| compound | case | functional | net atomic charge of Ba from Bader analysis, defect charge state +1 [e] | net atomic charge of Ba from Bader analysis, defect charge state -1 [e] |
|---|---|---|---|---|
| monoclinic diarsenic tritelluride | Ba at the As position, 4i Wyckoff site, 3 Te neighbours, mean distance 2.67 Å | r2SCAN+rVV10 | 1.37 | 1.29 |